Simulation summary

According to LDA, Ag2ZnGeTe4 (No. 121) has a volume per atom of 29.3 Å³/atom.

At the r2SCAN level, Cu2MnSnSSe3 (Cm) shows a volume per atom of 22.8 Å³/atom.